First-principles data

At the r2SCAN molecular dynamics level, a primary O recoil in HfO2 (monoclinic (baddeleyite), β = 99° with a < b < c, 3-coordinated by Hf, N = 192, T = 0 K, recoil direction d = [-0.48 0.21 1], 46° from the direction to a bonded neighbour, 1.1 Å miss distance from the O atom 2.5 Å ahead) (remark: this method missed its lab check in oxides; the pseudopotentials are a few % off in the closest collision) shows a threshold displacement energy for any permanent damage of 84.8 eV and an Ed (Frenkel defect, not necessarily of the primary knock-on atom) of 84.8 eV.